DFT results

When cubic Rh2P(100) on top of hexagonal WS2(0001) is calculated with r2SCAN+rVV10, the shortest distance across is 2.27 Å and the interface dipole is 0.37 eV.
When Fm-3m Na2Se(111) on Pm-3m KMgH3(100) is calculated with r2SCAN+rVV10, the shortest distance across is 2.16 Å.
When tetragonal Pt2Si(100) on top of tetragonal Sr2TiO4(001) is calculated with r2SCAN+rVV10, the shortest distance across is 1.66 Å and the interface dipole is 3.13 eV.
We ran r2SCAN+rVV10 on tetragonal Pa(110) on top of cubic CdSe(111)A and found that its shortest distance across is 2.82 Å and its interface dipole is -0.61 eV.
We ran r2SCAN+rVV10 on cubic TiRu(110) on top of trigonal SiO2(10-10) and found that its shortest distance across is 1.94 Å.
When P6222 NbSi2(0001) on Fm-3m Cs2TeCl6(111) is calculated with r2SCAN+rVV10, the shortest distance across is 2.39 Å and the interface dipole is -0.16 eV.
We ran r2SCAN+rVV10 on cubic PrMg2(100) on top of tetragonal Si3Ge(110) [diamond structure (100)] and found that its shortest distance across is 2.57 Å and its interface dipole is -1.63 eV.
We ran r2SCAN+rVV10 on hexagonal Ti5Si3(10-10) on top of cubic CdSe(110) and found that its shortest distance across is 2.53 Å and its interface dipole is -0.75 eV.